Computed values

compound, space group, case, theory, remark, result, measured
ordered W₀.₅Mo₀.₅O₃, "Pm, no. 6", "neutral vacancy on the O sublattice (VO) (site 1 of 6), 32 atoms/cell", r2SCAN+rVV10, -, computed energy of the lowest unoccupied state relative to the highest occupied state 0.000 eV, -
L11 PtCu, R-3m, "(11-20) surface, 9.6 Å film", r2SCAN, -, WF 4.86 eV, -
In₃PSb₂ (010) surface, "Imm2, no. 44", 20.1 Å thin film, PBEsol, -, surface formation energy 0.45 J m-2, -
intermetallic KCo₂In₉, "P6/mmm, no. 191", "neutral vacancy on the In sublattice (VIn) (2-fold site), 24 atoms/cell", PBEsol, -, density of states N(E) averaged over approximately EF ± 0.4 eV 0.569 states/eV per atom, -
SnGeO4, Cmmm, "(100) surface, 6.5 Å film", PBEsol, -, computed energy gap 1.16 eV, -
GeSb₂Se₂Te₂, -, "I dopant on a Te site (ITe) (3-fold site) in a sheet, 1 out of 8", PBEsol, "doubtful: the moment doesn't fit the electron count, so bands are partly filled on this k-mesh", net spin magnetic moment per cell 0.533 μ_B; highest spin moment of any atom 0.024 μ_B, -
m-HfO₂ (010) surface, -, 7.7 Å thin film, PBE, doubtful: it includes the strain energy of another functional's geometry, surface formation energy 2.53 J m-2, -
K₂PdBr₄ (potassium palladium bromide), "P4/mmm, no. 123", -, LDA, doubtful: it includes the strain energy of another functional's geometry, enthalpy of formation -1.37 eV per atom, formation enthalpy -938.1 kJ/mol (298 K)
galena (PbS), Fm-3m, "(110) surface, 6.4 Å film", PBEsol, doubtful: it includes the strain energy of another functional's geometry, surface formation energy 0.67 J m-2, -
ordered Sb₂Se₁.₅Te₁.₅, "Pm, no. 6", "isolated sheet, 2L", HSE06@PBE, -, computed energy gap 0.56 eV, bulk Sb2Se1.5Te1.5 (alloy): optical gap 0.09 eV (optical properties)
ordered Mg₀.₅Zn₀.₅O (100) surface, "Cmmm, no. 65", 11.6 Å thin film, PBEsol, -, average nearest-neighbor distance ⟨dNN⟩ 1.913 Å; slab thickness d between the centres of the outermost atoms 10.66 Å; smallest interatomic separation 1.885 Å, -
NbWSe₄ (niobium tungsten selenide), -, isolated sheet, WC, -, density of states N(E) averaged over approximately EF ± 0.4 eV 0.503 states/eV per atom, -
InF₃ (indium fluoride), "R3̄c, no. 167", -, r2SCAN+D3(BJ)-ATM, -, computed width of the largest electronic gap close to EF 5.152 eV; computed energy of the lowest unoccupied state relative to the highest occupied state 5.152 eV, band gap 8.2 eV
1T'-MoTe₂, -, "isolated sheet, 2L", rev-vdW-DF2, -, cleavage energy 0.37 J m-2, -
ordered Ga₀.₄Al₀.₆P₀.₈As₀.₂ (010) surface, "Cm, no. 8", 5.8 Å thin film, HSE06@PBE, -, IP 5.94 eV, -
SrCd₂P₂ (strontium cadmium phosphide), -, "(0001)-oriented film, thickness ≈ 15 Å, indices referred to the ordered cell", HSE06@PBE, -, E_vac − E_CBM 3.24 eV, -
ordered Pb₃Sn₂Se₀.₅S₁.₅Te₃, "C2, no. 5", -, HSE06, doubtful: it includes the strain energy of another functional's geometry, ΔH_mix relative to Pb₃Sn₂Se₂Te₃ (Imm2) and Pb₃Sn₂S₂Te₃ (Imm2) 0.459 meV/atom, -
PtS₂ (platinum sulfide), "P3̄m1, no. 164", "isolated sheet, 3L", PBE+D3(BJ), -, IP 5.41 eV, -
intermetallic Li₉Al₄ (001) surface, "C2/m, no. 12", 15.5 Å thin film, PBEsol, -, WF 2.92 eV, -
BiBr (bismuth bromide), "C2/m, no. 12", -, vdW-DF-cx, -, computed energy gap 0.58 eV, -
HfZrTi3N5, Imm2, -, RPBE, -, V/N 10.9 Å³ per atom, -
SiO₂, "P6₃22, no. 182", "As dopant on an O site (AsO) (site 2 of 2), 1 out of 24", PBE, -, a 5.076 Å; unit cell dimension c 8.898 Å; mean distance between the dopant and its 2 nearest neighbours 2.273 Å; per-atom volume change ΔV/V0 2.116 %, -
TiGe₂ (titanium germanide), -, "(010)-oriented film, slab thickness of about 11 Å", PBEsol, -, WF 4.62 eV, -
CuSn4, Ccce, -, LDA, doubtful: it includes the strain energy of another functional's geometry, enthalpy of formation 0.08 eV per atom, -
ordered HfRuAs₀.₅P₀.₅, "P6̄, no. 174", "Pb dopant on an As site (PbAs) (next to 6 Hf and 3 Ru), 1 out of 6", LDA, doubtful, substitution energy E_sub 2.93 eV, -
NbSeSBr₂, "P1̄, no. 2", "isolated sheet, 2L", LDA, -, IP 5.23 eV, -
BaMoS₄ (barium molybdenum sulfide), "I4₁/a, no. 88", "(001) surface plane, 8.1 Å thin film", HSE06@PBE, -, E_vac − E_CBM 3.97 eV, -
Cs₂SiF₆ (110) surface, "Fm3̄m, no. 225", 12.5 Å thin film, HSE06@PBE, -, E_vac − E_CBM 1.06 eV, -
AlGa₂AsSb₂ (100) surface, "Imm2, no. 44", 8.5 Å thin film, PBEsol, -, average nearest-neighbor distance ⟨dNN⟩ 2.550 Å; slab thickness d between the centres of the outermost atoms 7.023 Å; smallest interatomic separation 2.435 Å, -
intermetallic LiCu₃, "I4/mmm, no. 139", "neutral vacancy on the Cu sublattice (VCu) (site 2 of 2), 32-atom simulation cell, Li-rich chemical potentials", PBEsol, -, E_form 1.02 eV, -
Cd4S3Se, P3m1, "As substituting for S (site 3 of 3), 1 in 12", MACE-MPA-0 (machine-learned potential), -, substitution energy E_sub 1.37 eV, -
intermetallic Cu₄Al₃ (112̄0) surface, "R3̄m, no. 166", 5.4 Å thin film, PBE, -, WF 3.98 eV, -